DFT results

PBEsol (partly with r2SCAN force constants) + T-matrix and Boltzmann transport predicts that Cu on C's site in 3C-SiC (F-43m) (neutral, 3 unpaired electrons, 1e20 defects/cm³) (remark: the same calculation in r2SCAN missed its lab check; leaves out scattering by the defect's spin or reorientation; may not be converged in the phonon mesh; from a small supercell, whose images affect the defect strongly) has a LTC at 300 K with the defect modelled solely by its mass difference ΔM of 238 W/(m·K) and a lattice thermal conductivity κL at 300 K including only the force-constant perturbation of the defect of 225 W/(m·K).